Computed values

Compound, Space group, Theory, Remark, Result
ordered InP0.25As0.75, "Amm2, #38", DFT (LDA), doubtful, VRH shear modulus G 26.28 GPa; E_VRH 69.10 GPa; Hill-averaged Poisson ratio 0.315; H_V (empirical estimate) 3.969 GPa; polycrystalline longitudinal elastic wave velocity v_l 4.199 km s⁻¹; transverse elastic wave velocity in the polycrystal 2.184 km s⁻¹
Hf4TaVNb2N8, "Fmm2, #42", MACE-MPA-0 (machine-learned potential), -, VRH shear modulus G 150.8 GPa; E_VRH 383.6 GPa; highest Gamma-point phonon wavenumber of the calculated cell 605.8 cm-1; mixing energy relative to Hf2TaNbN4 and Hf2VNbN4 in the Pmm2 structure -0.457 meV atom⁻¹; Hill-averaged Poisson ratio 0.272; polycrystalline longitudinal elastic wave velocity v_l 6.413 km s⁻¹
Al2NP, "P3m1, #156", PET-OMat-S (machine-learned potential), -, VRH shear modulus G 58.81 GPa; E_VRH 150.4 GPa; elastic stiffness constant C11 182.2 GPa; elastic stiffness constant C12 61.62 GPa; elastic stiffness constant C13 76.61 GPa; elastic stiffness constant C33 239.5 GPa
CoPtSi2, "Pmc21, #26", PET-OMat-S (machine-learned potential), -, VRH shear modulus G 82.71 GPa; E_VRH 215.6 GPa; Hill-averaged Poisson ratio 0.303; polycrystalline longitudinal elastic wave velocity v_l 5.530 km s⁻¹; transverse elastic wave velocity in the polycrystal 2.940 km s⁻¹; Debye temperature Θ_D from the average sound velocity 411.2 K
Na2FeCdAs2, "P-4m2, #115", SevenNet-0 (machine-learned potential), -, VRH shear modulus G 10.29 GPa; E_VRH 26.96 GPa; elastic stiffness constant C11 41.38 GPa; elastic stiffness constant C12 12.76 GPa; elastic stiffness constant C13 14.78 GPa; elastic stiffness constant C33 46.55 GPa
B6P5As, "Cm, #8", GFN1-xTB (tight binding), -, VRH shear modulus G 133.8 GPa; E_VRH 314.3 GPa; Hill-averaged Poisson ratio 0.174; H_V (empirical estimate) 20.21 GPa
Fe2CoPt3Ni2, "R3m, #160", PET-OMat-S (machine-learned potential), -, VRH shear modulus G 81.75 GPa; E_VRH 216.1 GPa; elastic stiffness constant C11 351.5 GPa; elastic stiffness constant C12 149.5 GPa; elastic stiffness constant C13 121.5 GPa; elastic stiffness constant C33 333.6 GPa
TiCr2Mo3N6, "P-31m, #162", MACE-MPA-0 (machine-learned potential), -, VRH shear modulus G 194.4 GPa; E_VRH 503.7 GPa; highest Gamma-point phonon wavenumber of the calculated cell 621.0 cm-1; mixing energy relative to CrMoN2 and TiMoN2 in the P-3m1 structure -29.95 meV atom⁻¹; Hill-averaged Poisson ratio 0.295; polycrystalline longitudinal elastic wave velocity v_l 9.339 km s⁻¹
Zr3C2, "R3m, #160", PET-OMat-S (machine-learned potential), -, VRH shear modulus G 75.22 GPa; E_VRH 192.0 GPa; elastic stiffness constant C11 307.0 GPa; elastic stiffness constant C12 82.60 GPa; elastic stiffness constant C13 58.47 GPa; elastic stiffness constant C33 279.8 GPa
Ti2NbN3, "I4/mmm, #139", PET-OMAD-S (machine-learned potential), -, VRH shear modulus G 145.6 GPa; E_VRH 367.8 GPa; elastic stiffness constant C11 443.8 GPa; elastic stiffness constant C12 231.9 GPa; elastic stiffness constant C13 99.28 GPa; elastic stiffness constant C33 581.3 GPa
ordered Sn0.25Si0.75C, "P-43m, #215", PET-OMAD-S (machine-learned potential), -, VRH shear modulus G 144.9 GPa; E_VRH 347.0 GPa; highest Gamma-point phonon wavenumber of the calculated cell 818.9 cm-1; mixing energy relative to SiC and SnC in the F-43m structure 95.22 meV atom⁻¹; Hill-averaged Poisson ratio 0.197; H_V (empirical estimate) 21.88 GPa
BaSrLiReO6, "F-43m, #216", DFT-PBE, -, VRH shear modulus G 45.63 GPa; E_VRH 116.8 GPa; highest Gamma-point phonon wavenumber of the calculated cell 791.3 cm-1; Hill-averaged Poisson ratio 0.280; polycrystalline longitudinal elastic wave velocity v_l 4.801 km s⁻¹; transverse elastic wave velocity in the polycrystal 2.652 km s⁻¹